{"compound": "K1 O6 Ti4", "space_group": "P21/m", "method": "DFT-r2SCAN", "mean atomic volume [A^3/atom]": 12.6}
{"compound": "Ba2YO3F", "space_group": "P-421m", "system": "no spin", "method": "DFT-r2SCAN", "mean atomic volume [A^3/atom]": 18.7}